solid C4ClF10Sb (SMILES FC(F)(F)[C](F)(F)[Sb]([Cl])[C](F)(F)C(F)(F)F), molecular crystal, space group P21/c, Z = 4 in the primitive cell by rev-vdW-DF2 (remark: this method missed its lab check on differences between like compounds; probably too high, as the crystal has no thermal expansion or disorder; the crystal's bond lengths may be wrong, to judge by measurements) => Δ_subS at 298 K and 1 bar 223 J/(mol K)